Computed values

According to GGA-PBE, K2SiH7 (space group R-3m, #166) has a ΔHf of -0.13 eV atom⁻¹.
At the r²SCAN level, CaCu2O3 (space group Pmmn) shows a net spin moment of 0.00 μ_B/atom.
According to r²SCAN, Na2Sr8Si3Bi2 (space group R-3m, #166) has a ΔHf of -0.60 eV atom⁻¹.
At the HSE level, natisite-type TiLi2GeO5 shows a calculated Eg (direct) of 5.84 eV.
At the GGA-PBEsol level, SrIr3Ga2 (space group P6/mmm) shows a D_calc of 12.74 g/cm3 and a density of states at the Fermi energy of 0.59 per eV per atom.
According to r²SCAN, Na2GeSi (space group C2/c, #15) (spin-unpolarized) has a ΔHf of -0.13 eV atom⁻¹.
According to r2SCAN+rVV10, ThNa2GeSe4 (space group P2/m, #10) has a net spin moment of 0.00 μ_B/atom.
At the r2SCAN+rVV10 level, Ca3CsI6 (space group P-1, #2) shows a ΔHf of -1.68 eV atom⁻¹.